Calculated properties

CsK2I3 [P-3m1] | DFT-PBEsol | hole eff. mass (directional harmonic avg.): 1.149 m₀ | Voigt–Reuss–Hill shear modulus: 5.47 GPa | Young's modulus (Voigt–Reuss–Hill average): 14.13 GPa | elastic stiffness coefficient c11: 17.96 GPa | elastic stiffness coefficient c12: 6.27 GPa
K2CaGe2S4 [C2/m] | DFT (r2SCAN) (remark: doubtful) | hole eff. mass (directional harmonic avg.): 0.604 m₀
Rb2LaBiTe4 [P2/m] | mTASK (remark: doubtful) | hole eff. mass (directional harmonic avg.): 0.746 m₀
LiY2O3H [Immm] | DFT (r2SCAN) | hole eff. mass (directional harmonic avg.): 0.819 m₀ | Voigt–Reuss–Hill shear modulus: 109.4 GPa | Young's modulus (Voigt–Reuss–Hill average): 265.9 GPa | ν_VRH: 0.215 | polycrystalline longitudinal elastic wave velocity vl: 7.497 km/s
Na2TlInF6 [R3] | MS0 (remark: doubtful) | hole eff. mass (directional harmonic avg.): 3.248 m₀
MgCuP [F-43m] | DFT-PBEsol | hole eff. mass (directional harmonic avg.): 0.219 m₀ | Voigt–Reuss–Hill shear modulus: 40.98 GPa | Young's modulus (Voigt–Reuss–Hill average): 106.5 GPa | elastic stiffness coefficient c11: 142.9 GPa | elastic stiffness coefficient c12: 61.26 GPa
Cd2Nb2S7 [C2/m] | MS1 | hole eff. mass (directional harmonic avg.): 1.194 m₀
CsLiGa2S4 [I-4] | DFT (r2SCAN) (remark: doubtful) | hole eff. mass (directional harmonic avg.): 1.192 m₀
CaIn2O4 [Fd-3m] | LAK (remark: doubtful) | hole eff. mass (directional harmonic avg.): 1.814 m₀
K3RbAu2P2 [Pm] | WC | hole eff. mass (directional harmonic avg.): 1.473 m₀
Y2WN4 [Fddd] | DFT-PBEsol | hole eff. mass (directional harmonic avg.): 1.344 m₀ | Voigt–Reuss–Hill shear modulus: 52.76 GPa | Young's modulus (Voigt–Reuss–Hill average): 140.6 GPa | ν_VRH: 0.333 | polycrystalline longitudinal elastic wave velocity vl: 5.566 km/s
LaBiAl2O6 [I4mm] | r2SCAN+D3(BJ)-ATM (remark: doubtful) | hole eff. mass (directional harmonic avg.): 1.124 m₀
GaB3P4 [Cm] | GAM | hole eff. mass (directional harmonic avg.): 0.354 m₀ | mixing enthalpy with respect to P63mc BP and P63mc GaP: 244.9 meV atom⁻¹
K6Cu2IBr3 [C2] | r2SCAN+D4 (remark: doubtful) | hole eff. mass (directional harmonic avg.): 2.156 m₀
Al3VO4Cl4 [Fmm2] | rVV10 (remark: doubtful) | hole eff. mass (directional harmonic avg.): 4.702 m₀
K2SiGeH6 [Pm] | mBJ | hole eff. mass (directional harmonic avg.): 1.380 m₀
Al3GaPAsSb2 [Amm2] | DFT (r2SCAN) | hole eff. mass (directional harmonic avg.): 0.203 m₀ | maximum zone-centre phonon frequency ω_max of the modelled cell: 381.0 cm⁻¹ | mixing enthalpy with respect to Amm2 Ga4PAsSb2 and Amm2 Al4PAsSb2: 6.663 meV atom⁻¹
SnSi2Ge2 [Cm] | DFT-PBEsol (remark: doubtful: the gap is so narrow that the bands may be inverted) | hole eff. mass (directional harmonic avg.): 0.097 m₀
KRb3Ag4Se4 [I4mm] | DFT-PBEsol | hole eff. mass (directional harmonic avg.): 0.728 m₀ | Voigt–Reuss–Hill shear modulus: 12.78 GPa | Young's modulus (Voigt–Reuss–Hill average): 33.07 GPa | maximum zone-centre phonon frequency ω_max of the modelled cell: 144.7 cm⁻¹ | mixing enthalpy with respect to P4/nmm KAgSe and P4/nmm RbAgSe: 1.316 meV atom⁻¹ | ν_VRH: 0.294
Ca4Al3GaAs4O4 [P1] | DFT-PBEsol | hole eff. mass (directional harmonic avg.): 0.657 m₀ | Voigt–Reuss–Hill shear modulus: 17.39 GPa | Young's modulus (Voigt–Reuss–Hill average): 47.97 GPa | ν_VRH: 0.379 | polycrystalline longitudinal elastic wave velocity vl: 4.939 km/s
Cs2NaLiSe2 [P-4m2] | DFT (r2SCAN) | hole eff. mass (directional harmonic avg.): 1.101 m₀
Mg2CdZnS4 [R3m] | DFT-PBEsol (remark: doubtful: two programs disagree under PBEsol) | hole eff. mass (directional harmonic avg.): 1.173 m₀
LuSb2O4Cl [P4/mmm] | LDA (VWN) | hole eff. mass (directional harmonic avg.): 0.813 m₀
Na2InAlS4 [I-4] | DFT (LDA) | hole eff. mass (directional harmonic avg.): 0.682 m₀
Au2CdSiS4 [I-42m] | DFT (r2SCAN) (remark: doubtful) | hole eff. mass (directional harmonic avg.): 0.280 m₀
Pb3S2Cl2 [C2/m] | DFT (r2SCAN) | hole eff. mass (directional harmonic avg.): 0.373 m₀ | maximum zone-centre phonon frequency ω_max of the modelled cell: 242.8 cm⁻¹
AsNbO4 [Cmc2_1] | EV93 (remark: doubtful) | hole eff. mass (directional harmonic avg.): 2.245 m₀
Cd2HgZnTe4 [Pm] | DFT (LDA) (remark: doubtful: the gap is so narrow that the bands may be inverted) | hole eff. mass (directional harmonic avg.): 0.075 m₀
NaAg2ScCl6 [R3] | DFT (r2SCAN) (remark: doubtful) | hole eff. mass (directional harmonic avg.): 2.981 m₀
MgHgS2 [R-3m] | HLE17 | hole eff. mass (directional harmonic avg.): 1.205 m₀
Mg4HfSiO8 [F-43m] | DFT (r2SCAN) | hole eff. mass (directional harmonic avg.): 2.747 m₀
Sr2Ca4GeO8 [I4/mmm] | DFT-PBEsol | hole eff. mass (directional harmonic avg.): 1.067 m₀ | Voigt–Reuss–Hill shear modulus: 64.54 GPa | Young's modulus (Voigt–Reuss–Hill average): 161.0 GPa | maximum zone-centre phonon frequency ω_max of the modelled cell: 551.6 cm⁻¹ | mixing enthalpy with respect to Fm-3m Ca6GeO8 and Fm-3m Sr6GeO8: 35.24 meV atom⁻¹ | ν_VRH: 0.247